First-principles data

Within r2SCAN meta-GGA, a V_Sb⁰ center (site 1 of 2) in SnGeSb2Te5 (space group Cm, monoclinic) (36-atom supercell, elemental reference states) is found to have a formation energy of 0.89 eV.
Within optB88-vdW, the (100) facet of FeB-type HfSi (slab thickness = 6.9 Å) is found to have a work function of 3.12 eV.
Within r2SCAN meta-GGA, O substituting for C (next to 2 Hf and 4 Ta) in HfTaC2 (space group P4/mmm) (1 in 16) (remark: doubtful) is found to have a substitution energy of -3.08 eV.
The (001) facet of C49 TiSi2 (space group Cmcm, orthorhombic) (slab thickness = 7.1 Å) was studied in r2SCAN meta-GGA, where its density of states within about 0.2 eV of the Fermi level equals 0.412 states/eV per atom.
Within rSCAN, a 2D sheet of BiSbTe3 is found to have an electron affinity of 4.43 eV.
The (10-10) facet of AlNi (space group R-3m, rhombohedral) (slab thickness = 5.5 Å) was studied in EAM (force field), where its surface energy equals 1.79 J/m².
Within DFT (PBE), the (111) surface of Cu (space group Fm-3m) (16.8 Å film) is found to have a surface energy of 1.25 J/m². In the lab, Cu (Fm-3m) shows a mean surface energy of 1.65 J/m² (solid-vapor).
Within PET-OMAD-S+D3(BJ) (machine-learned potential), the (0001) facet of beta-Si3N4 (slab thickness = 4.4 Å) is found to have a surface energy of 3.30 J/m². In experiments on Si3N4 (phase not stated), the mean surface energy is 1.8 J/m² (clean powder).
The (001) surface of rock-salt GaN (space group Fm-3m) (8.5 Å film) was studied in r²SCAN+D3(BJ) (remark: doubtful: it includes the strain energy of another functional's geometry), where its surface energy equals 1.54 J/m².
Within DFT (PBEsol), the (001) facet of PdPtTe4 (space group P21/c, monoclinic) (slab thickness = 6.6 Å) is found to have a surface energy of 0.35 J/m².
The (0001) facet of hcp In (space group P63/mmc, hexagonal) (slab thickness = 7.9 Å) was studied in DFT-LDA, where its density of states within about 0.2 eV of the Fermi level equals 0.575 states/eV per atom.
RuTeSe (space group P213, cubic) was studied in DFT (PBE), where its volume equals 20.2 Å³ per atom.